Computed values

Within r2SCAN, Au9Cu2Ba in I4_1/amd, No. 141 is found to have a calculated energy band gap of 0.00 eV.
Cu6Ni6Sc in Immm, No. 71 was studied in r2SCAN, where its color coordinate L* equals 81, its redness (a*) equals 3, its b* coordinate in CIELAB colour space equals 0.00 and its CIELAB chroma equals 3.
Within r2SCAN, Pd2Ni5Cr in I4/mmm, No. 139 is found to have a V/N of 12.0 Å3/atom.
Mn2VO4(OH) in Pnma was studied in r2SCAN+U, where its hole effective mass along the b axis equals 4.3 m0, its hole effective mass along the c axis equals 44 m0 and its m*h,a equals 47 m0.
Within r2SCAN shifted to the HSE06 gap, Ag3Mg2USe6 in C2/m is found to have a calculated absorption onset relative to the band gap of 0.19 eV, a lowest photon energy with direct absorption coefficient α_dir ≥ 10 μm⁻¹ of 1.78 eV, an α_direct at λ = 589 nm of 18 per μm and a limiting efficiency of a 0.5-micrometre-thick solar cell based on the direct absorption spectrum of 26.2 %.
Within r2SCAN, YPd3As2 in P-3m1 is found to have a wavelength at the reflectance minimum of 530 nm and a reflectance at the dip minimum of 36 %.
Within HSE06, UCrTl2S4 in P2/m, No. 10 is found to have a calculated Eg (direct) of 0.22 eV.
GaAgBa2 in P2_1/m, No. 11 was studied in r2SCAN, where its color coordinate L* equals 76, its redness (a*) equals 2, its b* coordinate in CIELAB colour space equals 10 and its CIELAB chroma equals 10.